1. VFe4AlSi2 in R-3m: SevenNet-l3i5 (machine-learned potential) (remark: without LO-TO splitting) highest-frequency Γ mode without LO–TO splitting 349 cm⁻¹
2. cubic VFeSb, +1.5% axial strain in the [001] direction: PET-OMat-S (machine-learned potential) total energy per atom referenced to zero strain 2.572 meV/atom, uniaxial tensile stress (negative in compression) 3.401 GPa